{"formula": "NH₂/NH-terminated β-Si₃N₄(0001) (6.0 and 6.0 nm⁻², respectively)", "case": "reaction Si-N-H* + WF6 → Si-N-WF5* + HF (next cycle's ligand exchange; following N-H* + SiCl4 → N-SiCl3* + HCl and then N-SiCl3* + NH3 → N-SiCl2(NH2)* + HCl and then N-SiCl2(NH2)* + NH3 → N-SiCl(NH2)2* + HCl and then N-SiCl(NH2)2* + NH3 → N-Si(NH2)3* + HCl; the grafted Si is bonded to one NH of the surface), cell area 1.50 nm²", "xc": "transition-state theory on HSE06-D3(BJ)//r2SCAN+rVV10 with a ωB97M-V cluster correction", "remark": "r2SCAN+rVV10 missed its lab check on barriers", "log10(k/s⁻¹) from the adsorbed state at 400 °C": 4.9}
{"formula": "α-cristobalite SiO₂(101) surface with 4.9 single silanol groups/nm²", "case": "reaction O-B(OiPr)2* + H2O → O-B(OH)(OiPr)* + iPrOH (co-reactant's ligand exchange; following O-H* + B(OiPr)3 → O-B(OiPr)2* + iPrOH; the grafted B is bonded to one O of the surface), cell area 1.63 nm²", "xc": "transition-state theory on r2SCAN+rVV10", "remark": "this method missed its lab check on barriers; the products lie above the transition state", "log10(k/s⁻¹) from the adsorbed state at 300 °C": 6.4, "log10(k/s⁻¹) from the adsorbed state at 400 °C": 7.1}
{"formula": "H-covered Ge(111) with one adatom bound to each topmost Ge", "case": "etch step (*Ge)GeH2(OH) → *GeH + GeH(OH)(g) (GeH(OH) leaving), cell area 1.25 nm²", "xc": "transition-state theory on rev-vdW-DF2//r2SCAN+rVV10", "remark": "r2SCAN+rVV10 missed its lab check on barriers", "log10(k/s⁻¹) for barrier crossing at 25 °C": -9.7, "log10(k/s⁻¹) for barrier crossing at 250 °C": 0.6, "log10(k/s⁻¹) for barrier crossing at 600 °C": 6.1}